Task: estimate the r2SCAN result for Sc₂IrCu [P4/mmm].
Answer: spectral width of the hyperbolic regime 0.00 eV and mean imaginary part of the interband dielectric function from 800 to 2500 nm 27

Q: What does r2SCAN give for HfTa₅Mo₆ [Immm]?
A: The spectral width of the hyperbolic regime is 0.00 eV and the mean imaginary part of the interband dielectric function from 800 to 2500 nm is 31.